Calculated properties

[PET-MAD-S 1.6 (machine-learned potential)] BaCd₂S₃ (space group Cmmm): volume per atom = 27.8 Å³ per atom